Calculated properties

## fluorite CaF$_{2}$, vacancy-H pair (V$_{\mathrm{Ca}}$–H$_{\mathrm{i}}$), ground-state structure at each charge state q
hybrid DFT (HSE06) results
remark: not checked against measurements
relaxation volume (charge -1, Fermi level at the valence band top): 10.6 Å³
relaxation volume (charge -1, Fermi level at the conduction band bottom): -1.5 Å³
slope of the formation energy with tensile biaxial strain in the (001) plane (charge -1, Fermi level at the valence band top, minimum over orientations): -112 meV/%
slope of the formation energy with tensile biaxial strain in the (001) plane (charge -1, Fermi level at the valence band top, maximum over orientations): -67 meV/%
slope of the formation energy with tensile strain under uniaxial stress along [110] (charge -1, Fermi level at the valence band top, minimum over orientations): -32 meV/%
slope of the formation energy with tensile strain under uniaxial stress along [110] (charge -1, Fermi level at the valence band top, maximum over orientations): -14 meV/%

## InGaZnO4 (space group P2/m), W on Ga's site, with its cations ordered, in its lowest form at each charge
DD-r²SCAN results
remark: not checked against measurements
relaxation volume (charge +2, Fermi level at the valence band top): 11.1 Å³
relaxation volume (charge +2, Fermi level at the conduction band bottom): 18.4 Å³